DFT results

Crystal; System; Method; Remark; Result
amorphous Al₂O₃ with 7.2 OH/nm²; inhibitor layer of butylphosphonic acid (bound by BuPO3H2 + OH* → PC4H10O3* + H2O), 1.11 nm² periodic slab model; optB88-vdW//r2SCAN+rVV10; "r2SCAN+rVV10 missed its lab check on layers' densities and losses; one patch of a glass that a learned potential made; the slab has a lower form"; "reaction energy per added molecule (from 0 to 0.9 per nm²) -1.74 eV; reaction energy per added molecule (from 0.9 to 1.8 per nm²) -1.50 eV; reaction energy per added molecule (from 1.8 to 2.7 per nm²) -1.36 eV; reaction energy per added molecule (from 2.7 to 3.6 per nm²) -0.89 eV; reaction energy per added molecule (from 3.6 to 4.5 per nm²) -0.99 eV; reaction energy per added molecule (from 4.5 to 5.4 per nm²) -1.32 eV"
bare tungsten(110); reaction Ru(acac)2(CO)2 → Ru(acac)(CO)2* + acac* (Ru(acac)2(CO)2 = bis(acetylacetonato)dicarbonylruthenium), 1.48 nm² periodic slab model; RPBE//r2SCAN+rVV10; "r2SCAN+rVV10 missed its lab check on barriers; crowded by its periodic images; the adsorbed molecule has a nearly broken bond; the saddle covers only part of the step"; activation barrier (from the adsorbed state) 0.04 eV
gaseous CHFCl⁺; singlet, cation of: chlorofluoromethyl radical; ωB97X-D3(BJ); -; zero-point energy 0.528 eV
alpha-quartz silicon dioxide; Na interstitial defect (Naᵢ), charge 0, spin 1/2, about C1 symmetry, nucleus: Na with 6 O at 2.18 to 2.42 Å, part of the defect, 2.71 Å from the atom with the most spin; DD-PBE0 on HSE06 geometries; "this charge is never the stable one; the isotropic part lacks core polarization"; "isotropic ²³Na hyperfine coupling a 5.57 MHz; axial ²³Na hyperfine coupling b (A∥ = a + 2b) 0.46 MHz"
perovskite CaTiO3 with 1 Ti vacancy and 2 O vacancies in 8 formula units; lowest arrangement found, stress-free, space group P1, pseudocubic axes a ≤ b ≤ c; r2SCAN+rVV10; not checked against measurements; "lattice constant a 3.789 Å; lattice constant b 3.796 Å; lattice constant c 3.843 Å; volume per formula unit 55.28 Å³; mean bond angle at the anions that join octahedra 154.3 degrees; largest deviation of a cell angle from 90° 0.2 degrees"
the gas-phase ion-pair formation e⁻ + Cl2O → ClO⁺ + Cl⁻ + e⁻; -; CCSD(T)//ωB97X-D3(BJ); not checked against measurements; thermochemical threshold energy at 0 K 8.71 eV
c-C(CHCH₂)CHCHCHCH/Mo(110); -; r2SCAN+rVV10//rev-vdW-DF2; the same calculation in rev-vdW-DF2 missed its lab check; formation energy (against CH4(g) and H2(g)) 5.16 eV
clean (111) surface of copper; C atom (bonded to 3 H and C) of intact adsorbed EtOH, surface coverage 1.14 nm⁻²; r2SCAN ΔSCF on r2SCAN+rVV10 geometries; "not checked against measurements; the hole is probably overscreened in this small cell"; "core-level C 1s binding-energy shift (relative to C bonded to 3 H and C in gaseous EtOH, after adding the adsorbate-free surface's work function) -0.77 eV; final-state (screening) part of the C 1s shift (relative to C bonded to 3 H and C in gaseous EtOH, after adding the adsorbate-free surface's work function) -2.10 eV"
amorphous In-Ga-Zn oxide (In:Ga:Zn = 1:3:2); "O atom (bonded to 3 Ga; 2.70 Å from the defect) at an O vacancy holding one H (charge +1; as H on metal; the missing O was bonded to 3 Ga; nearest metals Ga at 1.7 Å, Ga at 2.0 Å, Ga at 2.2 Å, Ga at 3.5 Å and Ga at 3.5 Å)"; LAK on r2SCAN geometries; "such values missed their lab check; a learned potential made the glass; the sign means little, as η is near 1"; quadrupole coupling C_Q of ¹⁷O 3.50 MHz
decomposition of surface-bound SiH₃N(CH₃)₂ to surface-bound N(CH₃)₂ and SiH₃ on silicon-terminated TaSi₂(10-12); -; harmonic transition-state theory on RPBE//rev-vdW-DF2; the saddle has no imaginary mode on a rigid slab; "log10 of the forward rate constant in s⁻¹ (200 °C) 10.1; log10 of the forward rate constant in s⁻¹ (300 °C) 10.6; log10 of the forward rate constant in s⁻¹ (400 °C) 11.0; log10 of the backward rate constant in s⁻¹ (300 °C, per site at unit coverages) 8.9; log10 of the reaction probability per collision from the gas (300 °C) -4.4"
InGaZnO₄ in a low-density amorphous state at 4.75 g/cm³; "metal with the most spin at an O vacancy holding one H (charge 0; with one electron trapped on metals)"; LAK on r2SCAN geometries; "not checked against measurements; a learned potential made the glass; the isotropic part lacks core polarization; such forms are almost never the stable ones; some sites may ionize in a larger cell"; "isotropic ¹¹⁵In hyperfine coupling (mean over 9 sites where that is In) 6048 MHz; isotropic ¹¹⁵In hyperfine coupling (lowest of 9 sites where that is In) 4222 MHz; isotropic ¹¹⁵In hyperfine coupling (highest of 9 sites where that is In) 7918 MHz; scatter (1σ) of the isotropic ¹¹⁵In hyperfine coupling (over 9 sites where that is In) 1301 MHz; isotropic ¹¹⁵In hyperfine coupling (mean over the 4 sites where it's bonded to 3 O) 6599 MHz; isotropic ¹¹⁵In hyperfine coupling (mean over the 3 sites where it's bonded to 4 O) 5599 MHz"
the second intermediate in the aqueous cleavage of the Ge-O bond of GeF3-OSiH3 (a cluster model of SiGe's oxide) by F⁻; "3 further explicit waters, etchant at 1 mol/L, associative path; at this point: adduct"; B3LYP-D4/C-PCM; -; Ge-O distance (bond to the leaving group) 1.846 Å